formula & system & functional & remark & highest harmonic wavenumber of H [cm-1] & Bader charge of H [e] \\
\hline
H_i in a-In-Zn-O (In:Zn = 2:1) & charge -1, with H bonded to Zn at 1.73 Å, In at 2.10 Å, In at 2.25 Å, and 2.51 Å from the nearest O & r²SCAN & a learned potential made the glass; this method's wavenumbers just missed their lab check & 1242 & -0.49 \\
hydrogen interstitial (H_i) in a-In-Ga-Zn-O with In:Ga:Zn = 2:1:3 & charge -1, with H bonded to In at 1.75 Å, Zn at 1.83 Å, and 2.39 Å from the nearest O & r²SCAN & a learned potential made the glass; this method's wavenumbers just missed their lab check & 1799 & -0.39 \\
H_i in a-Ga-Zn-O (Ga:Zn = 5:1) & charge -1, with H bonded to Ga at 1.55 Å, Zn at 2.23 Å, and 2.51 Å from the nearest O & r²SCAN & a learned potential made the glass; this method's wavenumbers just missed their lab check & 1980 & -0.42 \\
oxygen vacancy containing a single hydrogen atom, low-density amorphous InGaZnO$_4$, 5.53 g/cc & charge -1, with H bonded to Ga at 1.62 Å, Zn at 1.72 Å, and 2.67 Å from the nearest O & r²SCAN & a learned potential made the glass; this method's wavenumbers just missed their lab check & 1766 & -0.47 \\
hydrogen interstitial (H_i) in a-In-Ga-Zn-O with In:Ga:Zn = 3:1:1 & charge -1, with H bonded to In at 1.89 Å, In at 1.99 Å, and 2.38 Å from the nearest O & r²SCAN & a learned potential made the glass; this method's wavenumbers just missed their lab check & 1293 & -0.43 \\
H_O (one H on an O site) in amorphous In-Ga-Zn oxide with In:Ga:Zn = 1:1:2 & charge -1, with H bonded to Ga at 1.62 Å, Ga at 1.78 Å, and 2.48 Å from the nearest O & r²SCAN & a learned potential made the glass; this method's wavenumbers just missed their lab check & 1814 & -0.46 \\
hydrogen interstitial (H_i) in a-In-Ga-Zn-O with In:Ga:Zn = 1:1:4 & charge -1, with H bonded to Zn at 1.65 Å, In at 2.04 Å, and 2.54 Å from the nearest O & r²SCAN & a learned potential made the glass; this method's wavenumbers just missed their lab check & 1435 & -0.45 \\
interstitial H in amorphous In-Ga oxide (In:Ga = 2:1) & charge -1, with H bonded to In at 1.89 Å, In at 1.97 Å, In at 2.28 Å, and 2.36 Å from the nearest O & r²SCAN & a learned potential made the glass; this method's wavenumbers just missed their lab check & 1328 & -0.44 \\
an O vacancy holding one H in amorphous In-Ga-Zn oxide (In:Ga:Zn = 2:1:1) & charge +1, with H bonded to In at 1.88 Å, In at 2.19 Å, and 2.73 Å from the nearest O & r²SCAN & a learned potential made the glass; this method's wavenumbers just missed their lab check & 1334 & -0.49 \\
interstitial H in amorphous In-Ga oxide (In:Ga = 1:1) & charge -1, with H bonded to Ga at 1.67 Å, In at 1.84 Å, and 2.38 Å from the nearest O & r²SCAN & a learned potential made the glass; this method's wavenumbers just missed their lab check & 1828 & -0.47 \\
interstitial H in amorphous In-Ga-Zn oxide (In:Ga:Zn = 4:2:3) & charge -1, with H bonded to In at 1.82 Å, In at 2.02 Å, and 2.48 Å from the nearest O & r²SCAN & a learned potential made the glass; this method's wavenumbers just missed their lab check & 1520 & -0.43 \\
hydrogen interstitial (H_i) in a-In-Ga-Zn-O with In:Ga:Zn = 1:4:1 & charge -1, with H bonded to In at 1.80 Å, and 2.35 Å from the nearest O & r²SCAN & a learned potential made the glass; this method's wavenumbers just missed their lab check & 1597 & -0.48 \\
H_O (one H on an O site) in amorphous In-Ga-Zn oxide with In:Ga:Zn = 10:1:1 & charge +1, with H bonded to In at 1.79 Å, In at 2.06 Å, and 2.51 Å from the nearest O & r²SCAN & a learned potential made the glass; this method's wavenumbers just missed their lab check & 1666 & -0.44 \\
H_i in a-Ga-Zn-O (Ga:Zn = 1:2) & charge -1, with H bonded to Zn at 1.59 Å, Zn at 1.68 Å, and 2.43 Å from the nearest O & r²SCAN & a learned potential made the glass; this method's wavenumbers just missed their lab check & 1800 & -0.42 \\
H_O (one H on an O site) in amorphous In-Ga-Zn oxide with In:Ga:Zn = 2:1:2 & charge -1, with H bonded to Ga at 1.58 Å, Zn at 1.89 Å, and 2.71 Å from the nearest O & r²SCAN & a learned potential made the glass; this method's wavenumbers just missed their lab check & 1808 & -0.43 \\
V_O filled by one H in amorphous In-W-O, In:W = 14:1 & charge +1, with H bonded to In at 1.96 Å, In at 2.00 Å, and 2.59 Å from the nearest O & r²SCAN & a learned potential made the glass; this method's wavenumbers just missed their lab check & 1095 & -0.44 \\